* Hf segregated at the Σ5 (210)[001] symmetric tilt grain boundary in fcc Cu, Cu substitutional site, 2.6 Å off the boundary plane, 1 solute/0.86 nm²: r²SCAN (remark: this method missed its lab check) segregation energy from a substitutional site in bulk Cu (negative if bound) -0.26 eV